{"formula": "Li2Sb2Se3S", "sg": "No. 1", "xc": "HSE06 hybrid DFT", "remark": "doubtful: it includes the strain energy of another functional's geometry", "ΔH_mix relative to LiSbS2 (C2/c) and LiSbSe2 (C2/c) [meV atom⁻¹]": 3.078}